Computed values

HfMnPd6 [P4/mmm]
functional: LDA
orbital moment of the most magnetic element: 0.022 μB
Poisson's ratio (Hill average): 0.323
longitudinal speed of sound in a polycrystal: 5.084 km/s
transverse speed of sound in a polycrystal: 2.600 km/s
elastic Debye temperature: 355.8 K

L21 MnPd₂In, +1% (001) biaxial strain
functional: PBEsol
orbital moment of the most magnetic element: 0.011 μB
energy relative to the unstrained cell: 0.250 meV/atom
mean in-plane stress, positive in tension: 0.350 GPa